Calculated properties

With DFT-PBEsol, we obtain for the point defect Zn_Pb in alpha-PbO2 [Pbcn, no. 60] (sublattice concentration 1/8) a net spin magnetisation per cell of 2.031 μB and a highest spin moment of any atom of 0.490 μB.

Calculations on AlGaPSb [Pm, no. 6] with PET-OMAD-S (machine-learned potential) yield a bulk modulus B of 62 GPa.

With DFT-PBEsol, we obtain for TiCo [Pm-3m, no. 221] a lattice parameter a of 2.940 Å. Measurements on it find a = 2.993 Å (B2).

With DFT-PBEsol, we obtain for the point defect Ti_S⁰ (3-fold site) in a sheet of TiS3 (supercell size: 32 atoms) a calculated HOMO-LUMO energy gap ΔE_HL of 0.158 eV.

Calculations on WTi2SiC4 [Pm, no. 6] with SOGGA yield a density of states within about 0.4 eV of the Fermi energy of 0.358 states/eV per atom.

Calculations on LaY2Ga3N6 [C2, no. 5] with DFT-PBEsol yield a CBM effective mass of 0.62 m_0.

Calculations on the point defect Hf_Sn in Ti3Sn [Pm-3m, no. 221] (sublattice concentration 1/8) with DFT-r2SCAN yield a lattice parameter a of 4.158 Å, an average distance from the impurity site to the 12 nearest atoms of 2.911 Å and a ΔV/V (per-atom volumes) of 0.265 %.

Calculations on the point defect Ir_Co (site 1 of 4) in Fe6Co4PtNi [P4mm, no. 99] (25% Ir substitution) with DFT-PBEsol (remark: doubtful: it relaxed to a cell whose proportions differ from the given one's by over 8%) yield a density of states within about 0.4 eV of the Fermi energy of 1.059 states/eV per atom, a degree of spin polarisation around E_F of -39.86 %, a net spin magnetisation per cell of 21.57 μB and a highest spin moment of any atom of 2.822 μB.

With DFT-HSE06, we obtain for the point defect S_Te in a sheet of Zr3Se4Te2 (25% S substitution) a thickness between the outermost atoms of 3.740 Å, an average distance from the impurity site to the 3 nearest atoms of 2.559 Å and a relative variation of the area per atom of -1.377 %.

With HISS, we obtain for Ge substituting for C (next to 6 Cr) in TaCrGaC [P-3m1] (1 in 8) (remark: doubtful: the cells may be in different spin or electronic states, so their differences needn't come from the stated change) a density of states within about 0.4 eV of the Fermi energy of 0.230 states/eV per atom.

With rVV10, we obtain for a neutral Sr interstitial in SrAlNbO5 [C2/c] (32-atom cell, from the pure elements) (remark: doubtful: it includes the strain energy of another functional's geometry) an E_form of 1.39 eV.

With r²SCAN+D3(BJ), we obtain for a sheet of Mo2VSe5Te [Cm] (1 layer) a heat of formation of -0.59 eV per atom.

With PET-OMat-S (machine-learned potential), we obtain for Cd4ZnSe5 [R3m] a bulk modulus B of 46 GPa.

With r²SCAN+rVV10, we obtain for the point defect v_Mn⁰ in rhodochrosite (MnCO3) (supercell size: 40 atoms) a net spin magnetisation per cell of 3 μB and a highest spin moment of any atom of 4.572 μB.

Calculations on MgGa [Cmcm, no. 63] with TM (remark: doubtful: it includes the strain energy of another functional's geometry) yield a heat of formation of -0.14 eV per atom. Experimentally, MgGa (I41/a) has a formation enthalpy of -0.13474 eV/atom (referred to solid Mg and solid Ga).

Calculations on MgInAl [P4/nmm] with DFT-HSE06 (remark: doubtful: it includes the strain energy of another functional's geometry) yield a heat of formation of 0.01 eV per atom.